DFT results

[phonons at Γ and the response to a field (r2SCAN+rVV10)] CsCd4P3 [P4/mmm]: static permittivity, as AMSET was given it = 21.0, polar phonon's effective energy = 23 meV
[phonons at Γ and the response to a field (r2SCAN)] magnesium carbodiimide [R-3m], temperature: 900, bands: hse06, carriers: holes, doping: 19: static permittivity, as AMSET was given it = 8.1, polar phonon's effective energy = 65 meV